First-principles data

DD-r²SCAN gives a Cu_Al center in rhombohedral perovskite AlLaO3 (M_tot = 1 μ_B at q = -1, M_tot = 0 μ_B at q = -2) (remark: such values missed their lab check) a vertical optical ionization energy, electron to the conduction band, initial charge state -2 of 2.46 eV, a vertical PL energy, valence band hole captured by the defect at q = -2 of 3.78 eV and a vertical absorption energy for exciting a valence band electron to the defect at charge -1 of 6.20 eV.

hybrid DFT (HSE06) gives N on O's site next to N on O's site in monoclinic HfO2 (space group P21/c) (on the O site with 4 Hf neighbours at a mean 2.20 Å and the O site with 4 Hf neighbours at a mean 2.20 Å, net spin 0 μB at charge 0 and 1 μB at charge -1, in a metastable form at charge 0) (remark: one charge is never the lowest (negative U); a lower electronic state was found; such energies were too low in their lab check) a vertical optical ionization energy, electron to the conduction band, initial charge state -1 of 5.30 eV.

HISS gives a Fe_La center in hexagonal La2O3 (M_tot = 4 μ_B at q = -1, M_tot = 3 μ_B at q = -2) (remark: it has rearranged away from the named sites; a lower electronic state was found; such values missed their lab check) a vertical optical ionization energy, electron to the conduction band, initial charge state -2 of 2.54 eV.

HISS gives As on Si's site next to C on O's site in α-quartz SiO2 (space group P3221) (net spin 0 μB at charge -1 and 1 μB at charge -2, in a metastable form at charge -1) (remark: it has rearranged away from the named sites; one charge is never the lowest (negative U); the pair isn't bound at some charges; such values missed their lab check) a vertical optical ionization energy, electron to the conduction band, initial charge state -2 of 3.55 eV and a vertical PL energy, valence band hole captured by the defect at q = -2 of 5.42 eV.